clean (010) face of orthorhombic NiSi (Pnma, shortest axis b), Cr atom (bonded to 6 C) of intact adsorbed Cr(CO)6, coverage = 0.89/nm2 / r2SCAN ΔSCF on r2SCAN+rVV10 geometries (remark: its lab check passed, but had no case like this; the thin slab distorts; the surface is metastable, as it has a lower form; its calibration, in a metal, may not carry over; at best metastable, as a reacted form is lower; less sure for a transition metal in a compound) / core-level Cr 2p3/2 binding energy (from the Fermi level, calibrated to one measured line) 574.43 eV
α-Al$_{2}$O$_{3}$ (0001) (hydroxylated, bridging OH: 15.3 nm⁻²), Cr atom (in C5CrO5; bonded to 5 C, and to O of the surface) of the adsorbed product of the step Cr(CO)6 → Cr(CO)5* + CO, coverage = 0.73/nm2 / r2SCAN ΔSCF on r2SCAN+rVV10 geometries (remark: its lab check passed, but had no case like this; its calibration, in a metal, may not carry over; the product may have lower forms; less sure for a transition metal in a compound) / core-level Cr 2p3/2 binding energy (from the vacuum level of the adsorbate-free surface, calibrated to one measured line) 579.60 eV